First-principles data

Within r2SCAN with a full core hole, an O atom (neighbours Ga at 1.91 Å (which has 4 O), Zn at 1.98 Å (4 O), Zn at 2.12 Å (4 O), Zn at 2.13 Å (5 O); 2.46 Å from the defect) at an O vacancy (charge +2; the missing O was bonded to 1 In, 1 Ga and 2 Zn; nearest metals Zn at 1.5 Å, Ga at 2.3 Å, In at 2.4 Å, Ga at 3.2 Å and Zn at 3.3 Å) in amorphous InGaZnO4 of low density (5.53 g/cm³) (1 eV broadening, energy scale calibrated to ZnO's measured peak) (remark: not checked against measurements; a learned potential made the glass) is found to have an O K-edge absorption cross section at the 1st of 3 peaks of 1.23 Mb, a σ$_{abs}$ at O K-edge peak 2 of 3 of 1.06 Mb and a σ$_{peak}$ (O K-edge XAS, peak 3 of 3) of 0.43 Mb. Within LAK with a full core hole on r2SCAN geometries, an O atom (neighbours Zn at 2.01 Å (which has 5 O), In at 2.11 Å (5 O), In at 2.17 Å (6 O), In at 2.26 Å (6 O)) in a-In–Ga–Zn–O with cation ratio In:Ga:Zn = 3:2:1 (quenched, defect-free, sample ID 6, 1 eV broadening applied, energy calibrant: measured ZnO peak) (remark: not checked against measurements; a learned potential made the glass) is found to have an O K-edge absorption cross section at the 1st of 4 peaks of 0.67 Mb, a σ$_{abs}$ at O K-edge peak 2 of 4 of 0.69 Mb, a σ$_{peak}$ (O K-edge XAS, peak 3 of 4) of 0.89 Mb and an oxygen K-edge X-ray absorption cross section at peak 4 of 4 of 0.43 Mb. Within LAK with a full core hole on r2SCAN geometries, an O atom (neighbours Ga at 1.81 Å (which has 4 O), In at 2.09 Å (6 O), In at 2.13 Å (5 O)) in In-Ga-O in the amorphous phase (In:Ga at. ratio 3:1) (quenched, defect-free, sample ID 6, 1 eV broadening applied, energy calibrant: measured ZnO peak) (remark: not checked against measurements; a learned potential made the glass) is found to have an O K-edge absorption cross section at the 1st of 5 peaks of 1.27 Mb, a σ$_{abs}$ at O K-edge peak 2 of 5 of 0.74 Mb, a σ$_{peak}$ (O K-edge XAS, peak 3 of 5) of 0.74 Mb, an oxygen K-edge X-ray absorption cross section at peak 4 of 5 of 0.50 Mb and an oxygen K-edge X-ray absorption cross section at peak 5 of 5 of 0.47 Mb. An O atom (neighbours Ga at 1.94 Å (which has 4 O), Ga at 1.96 Å (4 O), Ga at 1.99 Å (4 O)) in Ga-Zn-O in the amorphous phase (Ga:Zn at. ratio 2:1) (quenched, defect-free, sample ID 3, 1 eV broadening applied, energy calibrant: measured ZnO peak) was studied in LAK with a full core hole on r2SCAN geometries (remark: not checked against measurements; a learned potential made the glass), where its O K-edge absorption cross section at the 1st of 2 peaks equals 1.58 Mb and its σ$_{abs}$ at O K-edge peak 2 of 2 equals 0.80 Mb.